Simulation summary

As measured, PdTe2 (P-3m1) has a formation enthalpy of -75.75 kJ/mol (298.15 K, solution calorimetry).
Task: estimate the vdW-DF-cx result for 1T-PdTe2.
Answer: formation energy -0.34 eV/atom

Q: What does r²SCAN+rVV10 give for ZrTeSe in No. 216?
A: The formation energy is -1.28 eV/atom.

Task: estimate the r²SCAN+rVV10 result for BaCaTe2 in No. 166.
Answer: formation energy -2.00 eV/atom

Task: estimate the DFT (r2SCAN) result for Ni2AuSn4 in R-3m.
Answer: formation energy -0.18 eV/atom

Task: estimate the HSE06+D3 result for BaCdI4 in No. 15.
Answer: formation energy -1.35 eV/atom

Q: What does DFT (r2SCAN) give for AcAl11SiO17N2 in No. 186?
A: The formation energy is -3.10 eV/atom.

Q: What does DFT (r2SCAN) give for Ba2Pt2SiP in No. 4?
A: The formation energy is -1.17 eV/atom.

Q: What does r²SCAN+rVV10 give for K2Au2ZrTe4 in C222?
A: The formation energy is -0.83 eV/atom.

Q: What does r²SCAN+rVV10 give for LaBi2 in No. 139?
A: The formation energy is -0.70 eV/atom.

Task: estimate the r²SCAN+rVV10 result for Ba2AsI in No. 166.
Answer: formation energy -1.76 eV/atom

Task: estimate the r²SCAN+rVV10 result for Mg4TeS3 in No. 187.
Answer: formation energy -1.42 eV/atom

Experimentally, WO2Cl2 (phase not stated) has a formation enthalpy of -780 kJ/mol (298 K).
Task: estimate the r²SCAN+rVV10 result for WO2Cl2 in No. 9.
Answer: formation energy -1.81 eV/atom

Task: estimate the DFT (r2SCAN) result for Ag3SbS4 in No. 31.
Answer: formation energy -0.18 eV/atom

Q: What does r²SCAN+rVV10 give for RhSn in No. 221?
A: The formation energy is -0.34 eV/atom.

Q: What does DFT (PBE) give for BaY2Au3Ge3 in No. 164?
A: The formation energy is -0.79 eV/atom.

Q: What does DFT (PBE) give for cubic antiperovskite Ba3SbN in Pm-3m?
A: The formation energy is -0.81 eV/atom.

Q: What does r²SCAN+rVV10 give for BaGa2SiTe6 in No. 15 (no spin)?
A: The formation energy is -0.64 eV/atom.

Task: estimate the DFT (PBEsol) result for CaCdSi in No. 194.
Answer: formation energy -0.38 eV/atom

Task: estimate the HSE06+D3 result for Nb6Mo3O18(SeO3)4(SeO4)2 in No. 5.
Answer: formation energy -1.67 eV/atom

Task: estimate the r²SCAN+rVV10 result for AgTe2I in No. 14.
Answer: formation energy -0.15 eV/atom

Task: estimate the DFT (r2SCAN) result for DyGa2 in No. 191.
Answer: formation energy -0.77 eV/atom

Task: estimate the DFT (r2SCAN) result for Ba2YNbO5(O2) in Cm.
Answer: formation energy -2.98 eV/atom

Task: estimate the DFT (r2SCAN) result for MgScRhO4 in No. 74.
Answer: formation energy -2.54 eV/atom

Task: estimate the r²SCAN+rVV10 result for LiTl3Cl6 in No. 225.
Answer: formation energy -1.30 eV/atom